| Formula | Case | Theory | Remark | Result |
|---|---|---|---|---|
| Pca2_1 Hf0.5Zr0.5O2 (001) slab in vacuum (6 cation layers) | polar axis c, Hf and Zr in alternate planes, at +1.5% biaxial strain, with 1 × (OH⁻ added on the positive face and H⁺ added on the negative face) per 27 Å² cell | r²SCAN+rVV10 | not checked against measurements | mean cation q_Bader (cation layer 1 from the +P face) 2.63 e; mean cation q_Bader (cation layer 2 from the +P face) 2.67 e; mean cation q_Bader (cation layer 3 from the +P face) 2.68 e; mean cation q_Bader (cation layer 4 from the +P face) 2.67 e; mean cation q_Bader (cation layer 5 from the +P face) 2.67 e; mean cation q_Bader (cation layer 6 from the +P face) 2.62 e |
| free-standing (001) slab of tetragonal (P42/nmc) HfO2 with 8 cation layers | indexing cell: 3.6 × 3.6 × 5.2 Å, in-plane lattice: relaxed, reference area: as cut, surfaces: bare | r²SCAN+rVV10 | not checked against measurements; the film left that phase as it relaxed, and what it became depends on the search | cation Bader charge averaged over cation layer 1 on both sides (layer 1 = outermost) 2.60 e; cation Bader charge averaged over cation layer 2 on both sides (layer 1 = outermost) 2.64 e; cation Bader charge averaged over cation layer 3 on both sides (layer 1 = outermost) 2.65 e; cation Bader charge averaged over cation layer 4 on both sides (layer 1 = outermost) 2.65 e |
| a free-standing (100) film of 6 cation layers cut from monoclinic (P21/c) ZrO2 | with 2 HCl taken up on each face per 28 Å² cell | r²SCAN+rVV10 | not checked against measurements | cation Bader charge averaged over cation layer 1 on both sides (layer 1 = outermost) 2.63 e; cation Bader charge averaged over cation layer 2 on both sides (layer 1 = outermost) 2.68 e; cation Bader charge averaged over cation layer 3 on both sides (layer 1 = outermost) 2.67 e |
| freestanding (0001)-oriented film of wurtzite AlN (P63mc, 7 cation layers thick) | clean surface | r²SCAN+rVV10 | not checked against measurements; it may have no barrier to the lower form; only metastable | mean cation q_Bader (cation layer 1 from the +P face) 2.09 e; mean cation q_Bader (cation layer 2 from the +P face) 2.42 e; mean cation q_Bader (cation layer 3 from the +P face) 2.42 e; mean cation q_Bader (cation layer 4 from the +P face) 2.42 e; mean cation q_Bader (cation layer 5 from the +P face) 2.42 e; mean cation q_Bader (cation layer 6 from the +P face) 2.42 e |
| unsupported (10-10) slab of corundum-type α-Al2O3 (space group R-3c) containing 9 cation layers | indices in the a, b, c = 4.8, 4.8, 13.0 Å setting, adsorbate-free | r²SCAN+rVV10 | not checked against measurements | cation Bader charge averaged over cation layer 1 on both sides (layer 1 = outermost) 2.49 e; cation Bader charge averaged over cation layer 2 on both sides (layer 1 = outermost) 2.51 e; cation Bader charge averaged over cation layer 3 on both sides (layer 1 = outermost) 2.51 e; cation Bader charge averaged over cation layer 4 on both sides (layer 1 = outermost) 2.52 e; cation Bader charge averaged over cation layer 5 on both sides (layer 1 = outermost) 2.52 e |
| free-standing fluorite (Fm-3m) CeO2(110) slab with 8 cation layers | 6 H2O adsorbed on each surface per 42 Å² cell | r²SCAN+rVV10 | not checked against measurements | cation Bader charge averaged over cation layer 1 on both sides (layer 1 = outermost) 2.43 e; cation Bader charge averaged over cation layer 2 on both sides (layer 1 = outermost) 2.39 e; cation Bader charge averaged over cation layer 3 on both sides (layer 1 = outermost) 2.39 e; cation Bader charge averaged over cation layer 4 on both sides (layer 1 = outermost) 2.38 e |